zinc-blende indium(III) arsenide [F4̄3m]; HSE06 with spin-orbit coupling; valence-band-edge valley splitting calculated with HSE06 0.000 meV; difference between the minimum direct gap and the fundamental gap (HSE06+SOC) 0.00 eV
Hg₂CdTeSe₂ [Cmc2₁]; HSE06 with spin-orbit coupling; valence-band-edge valley splitting calculated with HSE06 0.000 meV; difference between the minimum direct gap and the fundamental gap (HSE06+SOC) 0.00 eV